| formula | system | theory | remark | result |
|---|---|---|---|---|
| α-cristobalite SiO2(101) with 4.9 single silanols per nm² | reaction O-AlMe(OiPr)* + H2O + H2O → O-Al(OH)(OiPr)* + CH4 + H2O (co-reactant's ligand exchange; following O-H* + AlMe2(OiPr) → O-AlMe(OiPr)* + CH4; the grafted Al is bonded to one O and one OH of the surface), 1.63 nm² cell | r²SCAN+rVV10 | - | transition-state interatomic distance of the H–O bond made in the reaction 1.01 Å; transition-state interatomic distance of the H–C bond made in the reaction 1.51 Å; transition-state interatomic distance of the Al–O bond made in the reaction 1.77 Å; TS bond length of the shorter of the two O–H bonds that are cleaved 1.17 Å; transition-state interatomic distance of the O–H bond broken in the reaction, larger of two values 1.62 Å; R(Al-C) in the transition-state geometry, bond broken 2.05 Å |
| amorphous Al2O3 with 7.2 OH per nm² | reaction phenol → OPh* + H* (by O-H scission), 1.11 nm² cell | r²SCAN+rVV10 | one patch of a glass that a learned potential made; the slab has a lower form | d_TS(H–O) of the bond formed in the reaction 1.19 Å; d_TS(O–Al) of the bond formed in the reaction 1.92 Å; O–H separation at the saddle point for the bond that breaks 1.27 Å; TS imaginary frequency (lower bound) 801 1/cm |